compound; symmetry; functional; result
monoclinic Ir6InB5; No. 12; r²SCAN; resistivity times mean free path along worst axis 21.5 ×10⁻¹⁶ Ω m²
Ca5Mg4Ag; P4/mmm; r²SCAN; resistivity times mean free path along worst axis 14.3 ×10⁻¹⁶ Ω m²
tetragonal CaAu4Al8Si; No. 139; r²SCAN; resistivity times mean free path along worst axis 45.2 ×10⁻¹⁶ Ω m²
tetragonal LaNiRhSb2; No. 129; r²SCAN; resistivity times mean free path along worst axis 50.5 ×10⁻¹⁶ Ω m²
tetragonal Ti3Mn2In; No. 123; r²SCAN; resistivity times mean free path along worst axis 117 ×10⁻¹⁶ Ω m²
orthorhombic ScTaRu2; No. 51; r²SCAN; resistivity times mean free path along worst axis 28.4 ×10⁻¹⁶ Ω m²
monoclinic Sc4Ir2In5; No. 10; r²SCAN; resistivity times mean free path along worst axis 26.6 ×10⁻¹⁶ Ω m²
hexagonal ErV6Sn6; No. 191; r²SCAN; resistivity times mean free path along worst axis 53.0 ×10⁻¹⁶ Ω m²
hexagonal Ni3InSn5; No. 191; r²SCAN; resistivity times mean free path along worst axis 13.1 ×10⁻¹⁶ Ω m²
Y2Rh5SiB2; P4/mbm; r²SCAN; resistivity times mean free path along worst axis 124 ×10⁻¹⁶ Ω m²
YAgZn17; R3m; r²SCAN; resistivity times mean free path along worst axis 24.2 ×10⁻¹⁶ Ω m²
orthorhombic Ta2FeNi; No. 38; r²SCAN; resistivity times mean free path along worst axis 54.0 ×10⁻¹⁶ Ω m²
rhombohedral Mn2PdN; No. 166; r²SCAN; resistivity times mean free path along worst axis 35.1 ×10⁻¹⁶ Ω m²
SrReO2N; Pmma; r²SCAN; resistivity times mean free path along worst axis 107 ×10⁻¹⁶ Ω m²
Ti3ZnCN; P-3m1; r²SCAN; resistivity times mean free path along worst axis 76.1 ×10⁻¹⁶ Ω m²
HoTiSi; P4/nmm; r²SCAN; "resistivity times mean free path along worst axis 59.2 ×10⁻¹⁶ Ω m²; spin polarisation of current -8 %"
hexagonal Cu2Sn3; No. 194; r²SCAN; resistivity times mean free path along worst axis 11.1 ×10⁻¹⁶ Ω m²
Zr2RhPd; Pmc21; r²SCAN; resistivity times mean free path along worst axis 21.0 ×10⁻¹⁶ Ω m²
tetragonal Co2MoGa; No. 123; r²SCAN; resistivity times mean free path along worst axis 17.8 ×10⁻¹⁶ Ω m²
monoclinic Y6AlSe3S2; No. 12; r²SCAN; resistivity times mean free path along worst axis 34.3 ×10⁻¹⁶ Ω m²
tetragonal Y5Ge2Bi; No. 140; r²SCAN; "resistivity times mean free path along worst axis 45.4 ×10⁻¹⁶ Ω m²; spin polarisation of current 48 %"
rhombohedral Pd12CuAu6; No. 148; r²SCAN; "resistivity times mean free path along worst axis 19.3 ×10⁻¹⁶ Ω m²; spin polarisation of current 28 %"
monoclinic Sc8Hf2Zr; No. 12; r²SCAN; resistivity times mean free path along worst axis 39.9 ×10⁻¹⁶ Ω m²
LaY2In; Imm2; r²SCAN; resistivity times mean free path along worst axis 33.6 ×10⁻¹⁶ Ω m²
rhombohedral ScTi3Ni4; No. 166; r²SCAN; "resistivity times mean free path along worst axis 23.0 ×10⁻¹⁶ Ω m²; spin polarisation of current 5 %"
monoclinic PtInGa4; No. 11; r²SCAN; resistivity times mean free path along worst axis 22.0 ×10⁻¹⁶ Ω m²
trigonal Ti3P2S8; No. 164; r²SCAN+rVV10; "resistivity times mean free path along worst axis 113 ×10⁻¹⁶ Ω m²; spin polarisation of current 100 %"
monoclinic Y2Cu2Au; No. 12; r²SCAN; resistivity times mean free path along worst axis 29.4 ×10⁻¹⁶ Ω m²
monoclinic Sc3Pt2Ga4; No. 12; r²SCAN; resistivity times mean free path along worst axis 31.6 ×10⁻¹⁶ Ω m²
tetragonal Mn2RhIr; No. 139; r²SCAN; resistivity times mean free path along worst axis 14.9 ×10⁻¹⁶ Ω m²
tetragonal Ba2SrAg3O6; No. 123; r²SCAN; resistivity times mean free path along worst axis 690 ×10⁻¹⁶ Ω m²
orthorhombic ScCoGe2; No. 55; r²SCAN; "resistivity times mean free path along worst axis 66.2 ×10⁻¹⁶ Ω m²; spin polarisation of current 6 %"